DFT results

According to PBEsol, CdMg₃S₂Te₂ (Pm, monoclinic) has a lowest optical phonon at the zone centre (negative if imaginary) of 37.76 cm⁻¹.
At the PBEsol level, IrCu₃ (P6̄m2, hexagonal) shows a lowest optical phonon at the zone centre (negative if imaginary) of 69.61 cm⁻¹, a resistivity from phonons at 300 K (in the basal plane) of 7.847 μΩ cm, a resistivity from phonons at 300 K (along c) of 10.84 μΩ cm, an electron-phonon coupling constant λ of 0.383 and an electrons' mean free path at 300 K of 9.838 nm.
At the r²SCAN level, Sn₂Si₃C₄Ge (I4̄m2, tetragonal) shows a lowest optical phonon at the zone centre (negative if imaginary) of 97.61 cm⁻¹.
At the HSE06 level, CaScAg₂Pb₂ (P3̄m1, trigonal) shows a lowest optical phonon at the zone centre (negative if imaginary) of 42.54 cm⁻¹.
According to r²SCAN, La₆As₂SbBi₃ (C2/m, monoclinic) (at a pressure of 6 GPa) has a lowest optical phonon at the zone centre (negative if imaginary) of 46.38 cm⁻¹.
According to N12, CrNi₂Ag (P4/mmm, tetragonal) (at a pressure of 10 GPa) has a lowest optical phonon at the zone centre (negative if imaginary) of 111.1 cm⁻¹.
According to PBEsol, VMoNbC₃ (Imm2, orthorhombic) has a lowest optical phonon at the zone centre (negative if imaginary) of 113.9 cm⁻¹.
According to r²SCAN, ScZrTaO6 (P42nm) has a lowest optical phonon at the zone centre (negative if imaginary) of 64.96 cm⁻¹, a mean electronic relative permittivity of 4.774, a long-wavelength refractive index (mean over directions) of 2.185 and a birefringence (extraordinary less ordinary index) of 0.120.